Computed values

When BiNiO2F in Imma is calculated with r2SCAN+rVV10, the bulk modulus is 121 GPa.

When NbN2 in P4/mmm is calculated with DFT (r2SCAN), the V/N is 12 Å3/atom.

We ran DFT (r2SCAN) on LiFe2NbO6 in Pbcn and found that its largest local moment is 3.64 μ_B, its net magnetization is 0.00 T and its energy gain of the FM state over the most stable alternative spin configuration is -319 meV per magnetic atom.

We ran r2SCAN+rVV10 on the (10-2) surface plane of niobium triselenide (NbSe3) in P2_1/m, no. 11 (remark: perhaps lowered by a distortion) and found that its surface energy per unit area is 0.3 J m⁻².

When CuMoAsS in R3m, no. 160 is calculated with r2SCAN+rVV10, the V/N is 16 Å3/atom.

We ran r2SCAN+U on Fe3MoO6 in P-1 and found that its largest local moment is 3.90 μ_B, its net magnetization is 0.00 T and its energy gain of the FM state over the most stable alternative spin configuration is -254 meV per magnetic atom.

When K3V2O6 in Cmmm is calculated with hybrid DFT (HSE06), the enthalpy of formation is -2.2 eV per atom.

When LaTiO3 in R-3c is calculated with r2SCAN+U, the elastic shear modulus is 69 GPa and the modulus of elasticity is 182 GPa.